Calculated properties

r²SCAN predicts that Pd16N (Im-3m) has a mean atomic volume of 14.6 Å^3/atom.
the study of adsorption in BEEF-vdW (on RPBE's structures) gives the (001) surface plane of CaZr2Ir2 (I4/mmm) (slab: large) a standard deviation of the hydrogen adsorption energy over the BEEF-vdW ensemble of 0.08 eV.
PET-MAD predicts that the (110) surface plane of MnCo3Al2 (P4/mmm) has a MLIP molecular adsorption energy of N2 (MLIP-relaxed structures) of -1.08 eV.
r²SCAN gives LaZr4N4 (I4/m) an E_form of -1.61 eV per atom.
r²SCAN predicts that Sc5Zr5Ga6 (Amm2) has an elongation of the Wulff shape of 1, a particle flatness (Wulff model) of 1.176, a mean specific surface energy of the Wulff polyhedron of 1.66 J/m², an E_f of a 5 nm nanoparticle of -0.319 eV per atom and a sphericity Ψ of the equilibrium particle shape of 0.97.
HSE predicts that Ga4AsP3 (P-43m) has a calculated band gap of 1.94 eV. Experimentally, GaP0.75As0.25 (alloy, F-43m) has a band gap of 2.12 eV (300 K, indirect, single-crystal epitaxial film, optical measurement).
r²SCAN+rVV10 predicts that skutterudite Sn3Ir2Se3 has a G of 62 GPa and a Young modulus of 156 GPa.
r²SCAN predicts that Ta4C3 (R3m) has a surface energy γ of the lowest-energy face in its most stable termination of 3.47 J/m².
r²SCAN predicts that Ca2FeN2 (C2/m) has a mean atomic volume of 15.6 Å^3/atom.
r²SCAN predicts that the (111) surface plane of GdNiC2 (Amm2) (remark: on the GdNi side of (111), with the saddle 0.46 eV below the gas) has a H2O dissociation barrier starting from the gas-phase molecule at the r2SCAN level of 0.00 eV.
r²SCAN+rVV10 gives Sc3SbS (Pnma) a G of 53 GPa and a Young modulus of 133 GPa.
r²SCAN+rVV10 gives the (110) surface of Fe5Ni (Cmmm) a specific surface energy of 2.93 J/m².
r²SCAN predicts that Mn3Pd7 (C2/m) has a net spin moment of 0.00 μB/atom.
r²SCAN predicts that Ca48Ge7BO64 (Fm-3m) (remark: the magnetic order is undecided) has a net spin moment of 0.01 μB/atom.
r²SCAN+rVV10, with faces that a learned potential relaxed and DFT didn't gives Ga4Sb3As (P-43m) an E_f (5 nm NP, from slabs relaxed by MLIP, not DFT) of -0.082 eV per atom.
r²SCAN+rVV10 gives MgCdPo2 (R3m) a mean atomic volume of 37.0 Å^3/atom.
r²SCAN+U predicts that Li4Mn3Ti5O16 (Pm) has a G of 60 GPa and a Young modulus of 154 GPa.
r²SCAN predicts that a dilute Al solute in FeCo3B4 (Pm) has an aluminum heat of solution of -0.10 eV, a dissolution energy of aluminum at saturation of 0.41 eV and a V(cell with one Al solute) − V(pristine cell) of 2.0 Å^3.
r²SCAN gives Lu15BiV16O64 (I-4m2) a net spin moment of 0.00 μB/atom.
G₀W₀@r²SCAN predicts that hexagonal InGaO3 (P6_3/mmc) has a calculated E_g^G₀W₀ of 3.69 eV. When InGaO3 (β-Ga2O3 type, C2/m) is measured, the band gap is 3.3 eV (approximate).
r²SCAN gives the (10-1) surface of Hf2CuAs (P21/m) a work function of 4.26 eV.
HSE predicts that Cs2Ti4O9 (C2/m) has a calculated direct band gap of 4.84 eV and a calculated electronic band gap E_g with SOC included of 4.75 eV.
HSE predicts that Mg4GeN4 (P-1) has a calculated direct band gap of 2.70 eV, a calculated electronic band gap E_g with SOC included of 2.70 eV, a crystallographic density D_x of 3.63 g cm⁻³ and a decomposition energy (negative if stable) of 25 meV per atom.
r²SCAN+rVV10 predicts that Ge3TcS8F48 (C2/m) has a bulk elastic modulus of 16 GPa.